Formula & Case & Theory & Remark & Result \\
\hline
bilayer of MoSiGeN4 (N-Si-N-Mo-N-Ge-N from the bottom) midway between AbBcBbA BaAcAaB and AbBcBbA CbBaBbC stacking & registry given bottom first, anions in caps & HSE06-D3(BJ) on r2SCAN+rVV10 geometries & not checked against measurements; sensitive to the layer spacing, which this method didn't relax & energy above the AbBcBbA BaAcAaB stacking 50.04 meV per unit cell \\
antiparallel bilayer of WGe2N4 in AbBcBbA CbBaBbC stacking & registry given bottom first, anions in caps & rev-vdW-DF2 & not checked against measurements & energy above the AbBcBbA BaAcAaB stacking 39.73 meV per unit cell; interlayer distance between facing atomic planes 3.009 Å; interlayer shear mode frequency in the rigid-layer approximation 8.4 cm^-1; ω$_{LBM}$ (rigid layers) 21.7 cm^-1 \\
antiparallel bilayer of MoGe2N4 in AbBcBbA AcCbCcA stacking & registry given bottom first, anions in caps & rev-vdW-DF2 & not checked against measurements & energy above the AbBcBbA BaAcAaB stacking 81.46 meV per unit cell; interlayer distance between facing atomic planes 3.444 Å \\